First-principles data

Within ωB97M-V//ωB97X-D3(BJ), the gas-phase dissociation AlCl2(NiPr2)⁻ → AlCl2 + NiPr2⁻ (remark: not checked against measurements) is found to have a dissociation energy (T = 0 K) of 3.85 eV.
Within ωB97M-V//ωB97X-D3(BJ), the unimolecular decomposition RuO$_2$Br$_2$⁻ → O⁻ + RuOBr$_2$ in vacuum (remark: not checked against measurements; unsure, as CCSD(T) disagrees; a ground state's spin is unsure) is found to have a dissociation energy (T = 0 K) of 5.65 eV.
the gas-phase dissociation ScCl3(NHMe2)⁻ → ScCl2(NHMe2)⁻ + Cl was studied in ωB97M-V//ωB97X-D3(BJ) (remark: not checked against measurements; a ground state's spin is unsure; spin-contaminated), where its dissociation energy (T = 0 K) equals 5.71 eV.
Within ωB97M-V//ωB97X-D3(BJ), the gas-phase dissociation GeF4(NH3)⁺ (in loosely held pieces) → GeF3(NH3) + F⁺ (remark: not checked against measurements) is found to have a dissociation energy (T = 0 K) of 12.29 eV.
loss of SiH$_3$⁺ from gaseous Rh(SiH$_3$)(CO)⁺ to leave neutral Rh(CO) was studied in ωB97M-V//ωB97X-D3(BJ) (remark: not checked against measurements; unsure, as CCSD(T) disagrees), where its dissociation energy (T = 0 K) equals 3.07 eV.
Within ωB97M-V//ωB97X-D3(BJ), the gas-phase dissociation SnCl3(NHMe)⁻ → SnCl2(NHMe) + Cl⁻ (remark: not checked against measurements) is found to have a dissociation energy (T = 0 K) of 2.00 eV.
the gas-phase dissociation ZrCl(OMe)⁻ → Zr(OMe)⁻ + Cl was studied in ωB97M-V//ωB97X-D3(BJ) (remark: not checked against measurements), where its dissociation energy (T = 0 K) equals 5.87 eV.
Within ωB97M-V//ωB97X-D3(BJ), the gas-phase dissociation YH(NHMe)2⁺ → YH(NHMe) + NHMe⁺ (rearranged) (remark: not checked against measurements) is found to have a dissociation energy (T = 0 K) of 2.25 eV.
the gas-phase dissociation GeCl2(OMe2)⁺ → GeCl2 + Me2O⁺ was studied in ωB97M-V//ωB97X-D3(BJ) (remark: not checked against measurements), where its dissociation energy (T = 0 K) equals 1.73 eV.
Within ωB97M-V//ωB97X-D3(BJ), CHBrI⁻(g) → CHBr⁻(g) + I(g) (remark: not checked against measurements) is found to have a dissociation energy (T = 0 K) of 2.68 eV.
the reaction In(O$_2$CH)$_2$⁺(g) → In(O$_2$CH)⁺(g) + O$_2$CH(g) was studied in ωB97M-V//ωB97X-D3(BJ) (remark: not checked against measurements), where its dissociation energy (T = 0 K) equals 3.88 eV.
Within ωB97M-V//ωB97X-D3(BJ), the unimolecular decomposition MoCl$_4$Br⁻ → Cl⁻ + MoCl$_3$Br in vacuum (remark: not checked against measurements; far from the other functionals) is found to have a dissociation energy (T = 0 K) of 2.52 eV.
Within ωB97M-V//ωB97X-D3(BJ), CClBr$_2$⁻(g) → CBr$_2$⁻(g) + Cl(g) (remark: not checked against measurements) is found to have a dissociation energy (T = 0 K) of 3.28 eV.
Within ωB97M-V//ωB97X-D3(BJ), IrHF$_3$⁻(g) → IrHF$_2$⁻(g) + F(g) (remark: not checked against measurements) is found to have a dissociation energy (T = 0 K) of 4.18 eV.
loss of CHF$_2$⁺ from gaseous CF$_3$CH$_2$OCF$_2$CHF$_2$⁺ to leave neutral CF$_3$CH$_2$OCF$_2$ (parent molecule: 1,1,2,2-tetrafluoroethyl 2,2,2-trifluoroethyl ether) was studied in ωB97M-V//ωB97X-D3(BJ) (remark: not checked against measurements), where its dissociation energy (T = 0 K) equals 1.60 eV.
Within ωB97M-V//ωB97X-D3(BJ), the unimolecular decomposition TiCl$_3$(NC$_4$H$_8$)⁻ → Cl⁻ + TiCl$_2$(NC$_4$H$_8$) in vacuum (ligand: pyrrolidino) (remark: not checked against measurements) is found to have a dissociation energy (T = 0 K) of 2.69 eV.
the gas-phase dissociation C2H5⁻ → CH3CH + H⁻ (parent molecule: ethyl radical) was studied in ωB97M-V//ωB97X-D3(BJ) (remark: not checked against measurements; a ground state's spin is unsure; more diffuse functions might bind the anion more; the ion is at best metastable), where its dissociation energy (T = 0 K) equals 3.58 eV.
Within ωB97M-V//ωB97X-D3(BJ), the unimolecular dissociation pathway Si(SiCl$_3$)Cl⁻ → SiCl$_3$⁻ + SiCl in vacuum (remark: not checked against measurements) is found to have a dissociation energy (T = 0 K) of 1.83 eV.
Within ωB97M-V//ωB97X-D3(BJ), the gas-phase dissociation GeH2(SMe2)⁻ (in loosely held pieces) → GeH(SMe2)⁻ (as loosely held pieces) + H (remark: not checked against measurements) is found to have a dissociation energy (T = 0 K) of 2.88 eV.
Within ωB97M-V//ωB97X-D3(BJ), the gas-phase dissociation Ti(OtBu)3⁺ → Ti(OtBu)2⁺ + OtBu (remark: not checked against measurements) is found to have a dissociation energy (T = 0 K) of 4.45 eV.
the unimolecular dissociation pathway SnF(OH)$_2$⁻ → OH⁻ + SnF(OH) in vacuum was studied in ωB97M-V//ωB97X-D3(BJ) (remark: not checked against measurements), where its dissociation energy (T = 0 K) equals 3.28 eV.
the gas-phase dissociation PF4⁺ → PF3⁺ + F was studied in ωB97M-V//ωB97X-D3(BJ) (remark: not checked against measurements), where its dissociation energy (T = 0 K) equals 6.14 eV.
Within ωB97M-V//ωB97X-D3(BJ), the gas-phase dissociation NHSiMe3⁻ → SiMe3⁻ + NH (parent molecule: trimethylsilylaminyl radical) (remark: not checked against measurements) is found to have a dissociation energy (T = 0 K) of 4.88 eV.
Within ωB97M-V//ωB97X-D3(BJ), loss of neutral OH from In(OH)$_2$⁻ to form In(OH)⁻ in the gas phase (remark: not checked against measurements) is found to have a dissociation energy (T = 0 K) of 4.08 eV.